DFT results

r2SCAN gives BaCu$_2$O$_2$ (I4$_1$/amd) (remark: doubtful: the differences between the cells may be largely numerical noise or rounding) a lowest optical-branch frequency at the BZ center (negative for an imaginary mode) of 52.83 1/cm. PBEsol predicts that AlN$_6$Sc$_5$ (Cmmm) has a lowest optical-branch frequency at the BZ center (negative for an imaginary mode) of 68.51 1/cm. PBEsol predicts that tetragonal zircon BiVO4 (I41/amd) (+0.75% biaxial strain in the (001) plane) has a lowest optical-branch frequency at the BZ center (negative for an imaginary mode) of 70.19 1/cm. HSE06 predicts that CaHInSi (P3m1) (with the lattice vectors of CaInGeH) has a lowest optical-branch frequency at the BZ center (negative for an imaginary mode) of 116.0 1/cm.